DFT results

r²SCAN+U+rVV10 predicts that Rb3CuCd2Cl9 (rubidium copper cadmium chloride) (space group C2/m) has a V_zz(Cu) of -17.0 ×10²¹ V/m², an EFG asymmetry (Cu) of 0.01, an absolute value of the nuclear quadrupole coupling constant of copper of 90.5 MHz, a highest-frequency Cu NQR line of 45.2 MHz, a V_zz(Cd) of -5.08 ×10²¹ V/m² and an EFG asymmetry (Cd) of 0.17. r²SCAN predicts that WMo2Al (space group Ama2) has a single-crystal elastic constant C44 of 177 GPa, a single-crystal elastic constant C55 of 119 GPa and a single-crystal elastic constant C66 of 119 GPa. r²SCAN gives intermetallic CoIr2 (space group C2/m) a G of 146 GPa, a tensile modulus of 379 GPa, a Poisson's ratio ν of 0.29, a calculated density of 18.5 g/cm^3, a B of 305 GPa and an elastic anisotropy index Aᵁ of 0.14. r²SCAN gives SrPdPt3B (strontium palladium platinum boride) (space group P6/mmm) a Pd 4d PDOS per atom integrated over occupied states of 9.5, a centroid of the occupied Pd 4d PDOS (E_F = 0) of -2.15 eV, a Pt 5d PDOS per atom integrated over occupied states of 9.0, a centroid of the occupied Pt 5d PDOS (E_F = 0) of -3.47 eV, a B 2p PDOS per atom integrated over occupied states of 2.5 and a centroid of the occupied B 2p PDOS (E_F = 0) of -5.20 eV. r²SCAN gives intermetallic Ru2NbIn (space group Fm-3m) an imaginary dielectric function ε_2 (interband only) at 0.5 eV of 8.5, an imaginary dielectric function ε_2 (interband only) at 0.75 eV of 9.6, an imaginary dielectric function ε_2 (interband only) at 1 eV of 14, an imaginary dielectric function ε_2 (interband only) at 1.25 eV of 20, an imaginary dielectric function ε_2 (interband only) at 1.5 eV of 22 and an imaginary dielectric function ε_2 (interband only) at 2 eV of 29. r²SCAN+rVV10 gives Li2ThSnBr8 (lithium thorium tin bromide) (space group P-1) a cell volume per atom of 31.9 A^3/atom. r²SCAN predicts that Sc2(SeO3)2(SeO4) (space group P2_1/c) has a single-crystal elastic constant C46 of -4.3 GPa. r²SCAN+rVV10 predicts that CaSn2As2 (space group R-3m) has a solar absorptivity of the opaque material of 53 %, a visible light transmittance of a 10 nm film of 23 %, a bandwidth of hyperbolic dispersion of 0.00 eV and an average interband contribution to Im(ε) in the 800–2500 nm range of 9.1.